Computed values

Formula & Symmetry & Case & Functional & Remark & Binding energy E$_{b}$ of one inserted Pt atom [eV] \\
\hline
MgPt$_{5}$ intermetallic & Cmmm & native platinum interstitial & r²SCAN & with the framework broken & -4.68 \\